rev-vdW-DF2 predicts that the NiCl2 + H → NiCl + HCl reaction with all species adsorbed on Ni(111) (remark: the saddle is only one stage's, and another may be higher; DFT didn't follow the whole path) has a dTS(Ni-Cl), breaking bond of 3.53 Å, a r(Cl···H) of the newly forming bond in the transition structure of 1.30 Å, a modulus of the imaginary harmonic frequency of the transition structure on a rigid slab of 53 cm^-1, a Q_ads^TS (Bader, net) of -0.23 e and a ZPE difference between transition state and initial state of -0.02 eV.
rev-vdW-DF2 predicts that NiCl2* → NiCl* + Cl* on the Ni-terminated (100) surface of δ-Ni2Si (b < a < c setting) with 3.8 N(CH3)2/nm² preadsorbed (cell cross-section 1.05 nm^2) (remark: the surface itself rearranges; the layer rearranges into a higher form than its reference, and a lower one may exist) has a dTS(Ni-Cl), breaking bond of 2.75 Å, a modulus of the imaginary harmonic frequency of the transition structure on a rigid slab of 37 cm^-1, a Q_ads^TS (Bader, net) of -1.00 e and a ZPE difference between transition state and initial state of -0.01 eV.
rev-vdW-DF2 predicts that the reaction NiCl2* + Si* → NiCl* + SiCl* on Ni/Si-terminated NiSi(010) (axes b < a < c) (remark: the barrier may be too low, as DFT didn't follow the whole path) has a dTS(Ni-Cl), breaking bond of 2.21 Å, a r(Cl···Si) of the newly forming bond in the transition structure of 2.74 Å, a modulus of the imaginary harmonic frequency of the transition structure on a rigid slab of 71 cm^-1, a Q_ads^TS (Bader, net) of -0.74 e and a ZPE difference between transition state and initial state of 0.00 eV.
rev-vdW-DF2 predicts that the reaction Ni(tmeda)Cl2* + Al(CH3)2Cl* → Ni(tmeda)Cl* + Al(CH3)2Cl2* on Al-terminated NiAl(100) (tmeda: tetramethylethylenediamine) (remark: the barrier may be far too high, as the path may not begin at the reactant's lowest pose) has a dTS(Ni-Cl), breaking bond of 3.42 Å, a r(Cl···Al) of the newly forming bond in the transition structure of 3.66 Å, a modulus of the imaginary harmonic frequency of the transition structure on a rigid slab of 37 cm^-1, a Q_ads^TS (Bader, net) of -3.57 e and a ZPE difference between transition state and initial state of -0.06 eV.